crystal  space group  system  method  wire-grid extinction ratio (ER) at λ = 365 nm [dB]  wire-grid transmittance T at λ = 365 nm [%]
Gd3Ni6Si2  Im-3m  -  Meep, on r2SCAN  26.8  66
LaSc4Cu5  P4/mmm, No. 123  -  Meep, on r2SCAN  22.6  65
Ni2TaAl  Fm-3m  gap: HSE06, wavelength: 365, period: 100, width: 30, height: 100  Meep, on r2SCAN  34.5  71
Hf4C3O  R-3m, No. 166  -  Meep, on r2SCAN  21.4  69
Ti4TaC4  I4/m, No. 87  -  Meep, on r2SCAN  29.9  65
NaCa3RuO6  R-3c  -  Meep, on r2SCAN with the gap of HSE06  4.4  83
Cu3SiS4  Pmn21  -  Meep, on r2SCAN  3.8  91
Sc5O2  C2/c  -  Meep, on r2SCAN  18.3  64
TaRuSb  F-43m  gap: HSE06, wavelength: 365, period: 100, width: 30, height: 100  Meep, on r2SCAN with the gap of HSE06  40.1  69
YOsB2  Pnma  -  Meep, on r2SCAN  30.7  65
ScCu6Si2  P4/mmm, No. 123  -  Meep, on r2SCAN  26.4  67
MnP-type VAs  -  gap: HSE06, wavelength: 365, period: 100, width: 30, height: 150  Meep, on PBEsol  35.6  63